Simulation summary

Compound  Space group  Case  Functional  Energy of formation [eV]
In2Ga2AlN5  Cm  neutral native nitrogen interstitial, 30-site supercell, all Δμ = 0 relative to the elemental phases  MACE-MPA-0 (machine-learned potential)  2.87